Calculated properties

Crystal; Space group; Functional; Bulk modulus [GPa]
ZrP (zirconium monophosphide); Fm-3m; r2SCAN; 142
Hf3Al2; P42/mnm; r²SCAN+rVV10; 124